DFT results

compound; space group; case; functional; remark; result
sodium thallium indium sulfide (Na2TlInS4); #10; neutral Na vacancy (site 2 of 2), supercell of 32 atoms; LDA; doubtful: the moment doesn't fit the electron count, so bands are partly filled on this k-mesh; "calculated widest gap near the Fermi level 0.745 eV; calculated gap between filled and empty levels 0.000 eV"
PdCo2Ta4Se12; -; sheet; TM; -; largest spin moment on one atom 0.049 μB
ordered Hf0.8Zr0.2C (110) surface; #139; t_film = 9.2 Å; HSE12s; doubtful: it includes the strain energy of another functional's geometry; surface energy 1.87 J/m²
Zn2HgSTeSe; #8; -; MACE-MPA-0 (machine-learned potential); -; volume 26.6 Å³ per atom
CoNiV4Se8; P-1; -; PBEsol; doubtful: the average over energy may be far from the value at the Fermi level itself, and can even change the other way; density of states within about 0.4 eV of the Fermi level 0.748 states/eV per atom
Ba8Pt3Pd2; C2/m; neutral Pt vacancy (site 1 of 2), 26-atom cell, from the pure elements; PET-OMat-S (machine-learned potential); -; formation energy 1.06 eV
β-PbO2; P42/mnm; Mg substituting for Pb, 25% Mg; HSEsol; -; "net spin moment of the cell 2 μB; largest spin moment on one atom 0.424 μB"
Ni2LaSbN (100) surface; #63; t_film = 3.8 Å; r2SCAN; -; work function 3.05 eV
Mg2AgAlTe4; I-42m; As substituting for Te, 1 in 20; r2SCAN; -; "lattice constant a 6.418 Å; lattice constant c 12.39 Å; mean distance from the doped site to its 4 nearest neighbours 2.548 Å; change in volume per atom -1.151 %"
Li5NBr2; #71; Se-on-Br substitution, 1 out of 8; PBEsol; -; "net spin moment of the cell 1 μB; largest spin moment on one atom 0.208 μB"
Ta2Nb10Sn3As; Pmmm; Sb substituting for Sn (next to 12 Nb), 1 in 6; PBEsol; -; substitution energy -0.48 eV
Ca2GeO4; #70; -; LDA; -; electron effective mass 0.42 electron masses
Ca2Ag5Zn2 intermetallic; #123; neutral Ag vacancy (next to 2 Zn), supercell of 36 atoms; r2SCAN; -; largest shift of a host atom 0.379 Å
InGeTe3; #162; two-dimensional crystal, 1L; r2SCAN+D3(BJ); -; electron effective mass 0.42 electron masses
ZnCd2S2Te; #8; -; Stillinger-Weber (force field); without LO-TO splitting; highest zone-center phonon 423 cm⁻¹
MnSeF; #156; -; HSE06; -; magnetic moment 1.33 μB per atom
TiIrCoAl intermetallic; #99; neutral Ir vacancy, supercell of 32 atoms; HISS; -; density of states within about 0.4 eV of the Fermi level 0.252 states/eV per atom
LaAuGe; -; (11-20) film, about 9 Å thick (on the ordered crystal's own axes), with Cd for the outermost Au; HISS; -; calculated band gap 0.00 eV
MnSn intermetallic; #191; -; PBEsol+DMFT; -; "largest lasting moment of a d shell in the paramagnet 2.549 μB; largest instantaneous moment of a d shell 2.983 μB"
Ga2Ag2Mg2Se5I; #9; two widely spaced dopants; PET-OMat-S (machine-learned potential); -; interaction energy of the pair (negative for attraction) 0.079 eV
FeSrO6I (11-20) surface; #149; t_film = 10.4 Å; PBEsol; "not the ground state; doubtful: two programs disagree under PBEsol"; magnetic moment 0.44 μB per atom
hafnium tantalum selenide (Hf2TaSe6); #12; two-dimensional crystal, N = 2 layers; r2SCAN-L; -; density of states within about 0.2 eV of the Fermi level 0.333 states/eV per atom
zirconium niobium nitride (ZrNb5N6); #187; neutral Nb vacancy (site 3 of 3), supercell of 48 atoms; r2SCAN+SOC; -; density of states within about 0.4 eV of the Fermi level 0.278 states/eV per atom
RbKCl4F2; #123; -; PET-MAD-S 1.6+D3(BJ) (machine-learned potential); -; volume 25.2 Å³ per atom